Computed values

hexagonal FeGe (P6/mmm) by BEEF-vdW → net moment 0.70 μB per atom [experiment: FeGe (B20, P213): saturation moment per atom 0.5 μB (bulk, field-saturated helimagnet)]
ordered K0.5Rb0.5UO3 (Fm-3m, no. 225), uniaxial strain ∥ [111]: +1% by LDA+U → net moment 0.20 μB per atom
LaFe2Si (P63/mmc) by r2SCAN+SOC → net moment 0.80 μB per atom
TiFe2Ga (Fm-3m, no. 225), biaxially strained by +1.5% in the (001) plane, cell otherwise fixed by DFT (PBEsol) → net moment 0.22 μB per atom
KDyTe2 (R-3m, no. 166) by DFT (PBEsol) → net moment 1.23 μB per atom
NpS (Fm-3m), +2.4% biaxial strain in the (001) plane, other dimensions held by hybrid DFT (HSE06) (remark: doubtful: the cells may be in different spin or electronic states, so their differences needn't come from the stated change) → net moment 2.10 μB per atom
Fe5Co2Ni5 (C2/m, no. 12), shear strain of +1.12% between the [010] and [001] directions by DFT (PBEsol) → net moment 1.61 μB per atom
Li3PrBi2 (P-3m1, no. 164) by PBEsol+SOC → net moment 0.35 μB per atom
SnReS4 (P2/m, no. 10), in the SnReSe4 lattice by DFT (r2SCAN) → net moment 0.45 μB per atom
Fe14AlSn (Cmmm, no. 65), (010) in-plane biaxial strain of +2% by hybrid DFT (HSE06) → net moment 2.38 μB per atom
Cr2TaMoC4 (P2/m, no. 10) by DFT (PBEsol) → net moment 0.37 μB per atom
RuCo4Ni3 (Pmmm) by DFT (LDA) → net moment 0.82 μB per atom